Calculated properties

Q: What does DFT-r2SCAN give for F5SbSn (No. 9)?
A: The mean on site force constant (Sn) is 156 N/m, the mean on site force constant (Sb) is 294 N/m and the mean on site force constant (F) is 89 N/m.

Q: What does r²SCAN+SOC give for conduction-band electrons in InMg2O6Sb (No. 146)?
A: The Seebeck coefficient at 600 K (doping 1e+18 per cm³) is -442 μV/K, the Seebeck coefficient at 600 K (doping 1e+19 per cm³) is -249 μV/K and the Seebeck coefficient at 600 K (doping 1e+20 per cm³) is -91 μV/K.

Q: What does r²SCAN+SOC give for conduction-band electrons in Mg2SeTe (No. 8)?
A: The Seebeck coefficient at 900 K (doping 1e+18 per cm³) is -475 μV/K, the Seebeck coefficient at 900 K (doping 1e+19 per cm³) is -286 μV/K and the Seebeck coefficient at 900 K (doping 1e+20 per cm³) is -155 μV/K.

Task: estimate the DFT-r2SCAN result for Ca2ZrTiO6 (P21/c) (at 300 K).
Answer: frequency below which heat is carried (50%) 92 cm-1 and frequency below which heat is carried (90%) 273 cm-1